Calculated properties

Calculations on tetragonal KAlF4(001) contacted by cubic V3Sb(100) with r2SCAN+rVV10 with HSE06 band edges (remark: this method failed a lab check: a barrier's change between two metals on one substrate) yield a Schottky barrier to the conduction band of 2.59 eV and a Schottky barrier to the valence band of 7.11 eV.